DFT results

ZrRh2Cu (P4/mmm), neutral C interstitial, 32-atom cell / r2SCAN / maximum host-atom displacement 0.130 Å
Hf8Ga2C3N3 (P-3m1, no. 164), C_i^{0}, 48-atom cell / r2SCAN / maximum host-atom displacement 0.124 Å
ordered HfSnS1.5Se2.5 (P3m1, no. 156), Hf_i^{0}, 36-atom cell / r2SCAN+D3(BJ) / maximum host-atom displacement 2.809 Å
PtAu2Cu4 (I4/mmm), neutral Cu interstitial, 28-atom cell / r2SCAN / maximum host-atom displacement 0.020 Å
GaAl5P5As (Pm), neutral Li interstitial, 24-atom cell / r2SCAN / maximum host-atom displacement 0.068 Å
Ba3As2P (P-62m, no. 189), P_As^{0}, 36-atom cell / r2SCAN / maximum host-atom displacement 0.045 Å
Zr3Ge3N8 (Imm2, no. 44), Li_i^{0}, 28-atom cell / r2SCAN / maximum host-atom displacement 0.261 Å
W3CrCN3 (P3m1), neutral N interstitial, 32-atom cell / r2SCAN / maximum host-atom displacement 0.682 Å
RuCoCu2Al6 (P3m1, no. 156), H_i^{0}, 30-atom cell / r2SCAN / maximum host-atom displacement 0.135 Å
La4AsTe7 (P-4m2, no. 115), H_i^{0}, 24-atom cell / r2SCAN / maximum host-atom displacement 0.213 Å
Sc7GaN8 (C2/m), neutral H interstitial, 32-atom cell / r2SCAN / maximum host-atom displacement 0.240 Å
ZrTi2SnS8 (P2/m), neutral Sn interstitial, 24-atom cell / r2SCAN+D3(BJ) / maximum host-atom displacement 0.381 Å
Y2Pt6P (C2/m, no. 12), P_i^{0}, 36-atom cell / r2SCAN / maximum host-atom displacement 0.358 Å
Ca2Pd4Ge3Si (P-4m2), neutral Si interstitial, 30-atom cell / r2SCAN / maximum host-atom displacement 2.211 Å
CaZrTi2O7 (C2), neutral O vacancy (site 4 of 4), 33-atom cell / HSE06 / maximum host-atom displacement 0.235 Å
Au3Bi5Sb (P31m, no. 157), B_i^{0}, 27-atom cell / PBEsol / maximum host-atom displacement 0.866 Å
SrMg2Zn9 (C2/m, no. 12), He_i^{0}, 36-atom cell / r2SCAN / maximum host-atom displacement 0.317 Å
Ru2CoPtAl4 (Cmmm, no. 65), Al_Ru^{0}, 32-atom cell / r2SCAN / maximum host-atom displacement 0.140 Å
TaCo6Al (P-6m2, no. 187), H_i^{0}, 24-atom cell / r2SCAN / maximum host-atom displacement 0.049 Å
scandium(III) telluride (C2/m, no. 12), Te_i^{0}, 30-atom cell / r2SCAN / maximum host-atom displacement 1.409 Å
Cs5HF4 (I4/m, no. 87), Cs_i^{0}, 30-atom cell / PBEsol / maximum host-atom displacement 1.012 Å
Na3HgF6 (R3, no. 146), Cu_i^{0}, 30-atom cell / r2SCAN / maximum host-atom displacement 1.778 Å
K3CuC4N4 (R3c, no. 161), K_i^{0}, 48-atom cell / PBEsol / maximum host-atom displacement 0.822 Å
Ga6NAs4Sb (Cm, no. 8), H_i^{0}, 36-atom cell / r2SCAN / maximum host-atom displacement 0.885 Å